DFT results

Ca2YAgAu2In3 (Amm2)
functional: DFT (r2SCAN)
computed E_g^SOC: 0.00 eV

Hf8FeCo2 (C2/m)
functional: DFT (r2SCAN)
computed E_g^SOC: 0.00 eV

PdCu6Sn (P-6m2)
functional: DFT (r2SCAN)
computed E_g^SOC: 0.00 eV

Pd6AlSb (P4/mmm)
functional: hybrid DFT (HSE06)
computed E_g^SOC: 0.00 eV